Computed values

MgLu₂Ga [#225], (110)-oriented surface, 5.0 Å film
functional: DFT (PBEsol)
specific surface energy: 1.15 J m-2

InAlN₂ [#156], (112̄0)-oriented surface, 9.9 Å film
functional: PBE+D3
remark: doubtful: it includes the strain energy of another functional's geometry
specific surface energy: 1.63 J m-2

Sr2ZrTiO6 [I4/m], (100) surface, 11.4 Å film
functional: r2SCAN meta-GGA
specific surface energy: 1.19 J m-2

rutile-type tungsten(IV) oxide, (110)-oriented surface, 14.0 Å film
functional: r2SCAN meta-GGA
specific surface energy: 1.79 J m-2

elemental iron (Fe) [#225], (111)-oriented surface, 9.8 Å film
functional: DFT (PBE)
remark: doubtful: it includes the strain energy of another functional's geometry
specific surface energy: 2.71 J m-2
observed: Fe (phase not stated): mean surface energy 2.08 J/m² (at melting point)

RuIr [R-3m], (11-20) surface, 4.1 Å film
functional: PW91
specific surface energy: 3.03 J m-2

VMoGe4 [P21/m], (010) surface, 6.9 Å film
functional: PET-OMat-S (machine-learned potential)
specific surface energy: 1.52 J m-2

K4NaCl5 [C2/m], (100) surface, 12.8 Å film
functional: DFT (PBE)
specific surface energy: 0.33 J m-2

YInScAlN₄ [#8], (010)-oriented surface, 7.0 Å film
functional: DFT (PBE)
specific surface energy: 1.09 J m-2

rock-salt indium mononitride, (001)-oriented surface, 14.0 Å film
functional: optB88-vdW
specific surface energy: 1.01 J m-2

Cu₂HgZn [#47], (110)-oriented surface, 4.3 Å film
functional: DFT (PBEsol)
specific surface energy: 1.02 J m-2

Na3Cl2Br [I4/mmm], (110) surface, 11.4 Å film
functional: DFT (PBEsol)
specific surface energy: 0.15 J m-2

LiIn₂ [#164], (0001)-oriented surface, 7.2 Å film
functional: PBE+D3(BJ)
remark: doubtful: it includes the strain energy of another functional's geometry
specific surface energy: 0.80 J m-2

anatase (titanium(IV) oxide), (110)-oriented surface, 4.0 Å film
functional: SevenNet-l3i5+D3(BJ) (machine-learned potential)
specific surface energy: 1.70 J m-2
observed: TiO2 (anatase, I41/amd): mean surface energy 0.7 J/m²

niobium monoarsenide (NbAs) [#109], (110)-oriented surface, 6.1 Å film
functional: PET-OMat-S (machine-learned potential)
specific surface energy: 1.77 J m-2

mercury(II) selenide (HgSe) [#154], (101̄0)-oriented surface, 4.9 Å film
functional: DFT (PBE)
specific surface energy: 0.36 J m-2